Computed values

defect-free O site near the all-amorphous interface of HfO₂ on InGa₃Zn₂O₈, 6.3 Å into the amorphous InGa3Zn2O8 from interface 2, total charge +1, reaction: O-H → H on another O, sought towards the channel's middle / r2SCAN + harmonic transition-state theory (remark: one path at one site in one model; the products have a lower arrangement; only H's modes are counted, with one too many at the saddle; no tunnelling; not checked against measurements) / kH/kD for the reverse reaction at 125 °C 1.3 / kH/kD for the reverse reaction at 400 °C 1.2
Si(110)/SiO₂ interface, Si dangling bond (backed by three Si, a centre of the Pb family) near the interface, 0.9 Å into the Si from interface 1, total charge 0, reaction: Si• + NH3 → Si-NH2 + H / r2SCAN + harmonic transition-state theory (remark: one path at one site in one model; the released atom ends up bonded, not free; an end point may not be fully relaxed; more than one step, with one saddle converged; only H's modes are counted; no tunnelling; not checked against measurements) / kH/kD for the reverse reaction at 125 °C 2.7 / kH/kD for the reverse reaction at 400 °C 1.9